Computed values

crystal	system	theory	remark	quadrupolar coupling constant CQ of ¹¹⁵In [MHz]
bixbyite In₂O₃	Os substituting for In, charge +1, spin 1, on the In site with 6 O at a mean 2.18 Å, about Ci symmetry, nucleus: In with 6 O at 2.12 to 2.29 Å, 3.35 Å from the atom with the most spin, mean of 2 alike	DD-PBE0 on HSE06 geometries	the sign means little, as η is near 1	131